{"compound": "TaOs3", "space_group": "P63/mmc", "system": "(10-13) surface", "method": "r2SCAN", "E_surf [J/m^2]": 2.96}
{"compound": "manganese orthosilicate", "space_group": "Pnma, no. 62", "method": "HSE06", "computed E_g (direct) [eV]": 3.78, "ρ [g/cc]": 4.13, "formation energy ΔE_cp relative to the most competing phases [meV per atom]": -25, "measured": "density = 4.05 g/cm³"}
{"compound": "cubic perovskite lead titanate", "method": "HSE06", "computed band gap E_g [eV]": 2.73}
{"compound": "Br1 S1 Sc1", "space_group": "Pmmn, no. 59", "method": "HSE06", "computed band gap E_g [eV]": 3.19}
{"compound": "Ba1 Mg1 O2", "space_group": "P3121, no. 152", "method": "r2SCAN", "computed band gap E_g [eV]": 3.79}
{"compound": "Cs2 P2 Si1", "space_group": "Ibam, no. 72", "method": "r2SCAN", "rigidity modulus [GPa]": 8, "Young's modulus E [GPa]": 22}
{"compound": "Cr2 O11 Ta2", "space_group": "R-3m, no. 166", "method": "HSE06", "computed band gap E_g [eV]": 3.27}
{"compound": "Hg1 O6 Pd1 Se1", "space_group": "P-31c, no. 163", "method": "r2SCAN+rVV10", "rigidity modulus [GPa]": 41, "Young's modulus E [GPa]": 112}
{"compound": "orthorhombic beryllium silicon nitride", "system": "ion: Be, by: vacancy, directions: 1", "method": "a search for hops corrected in HSE06 (with a learned potential, which alone relaxed some or all structures)", "activation energy for beryllium migration by the vacancy mechanism along the most favourable path, calculated with HSE06 [eV]": 2.01}
{"compound": "Ca1 Ir3", "space_group": "Pm-3m, no. 221", "method": "r2SCAN", "net spin moment [μB per atom]": 0.00}
{"compound": "La3 O6 V1", "space_group": "Cmc21, no. 36", "method": "r2SCAN+U", "remark": "the magnetic order is undecided", "net spin moment [μB per atom]": 0.20}
{"compound": "B1 P1 Si2", "space_group": "I-42d, no. 122", "method": "r2SCAN", "net spin moment [μB per atom]": 0.00}